DFT results

## monoclinic GaAl5P6 [Cm]
DFT (PBE) results
atomic volume: 20.9 Å³/atom